{"compound": "Al2CoCu2", "space_group": "I4/mmm", "method": "AM05", "electronic DOS in a window of about ±0.2 eV centered on the Fermi energy [states/eV per atom]": 0.956, "spin polarization near the Fermi level [%]": -60.01, "largest local magnetic moment (spin contribution) [μ_B]": 1.467}
{"compound": "AsBiPbRb2Sn", "space_group": "Cm", "method": "r²SCAN", "average volume per atom [Å^3/atom]": 38.3}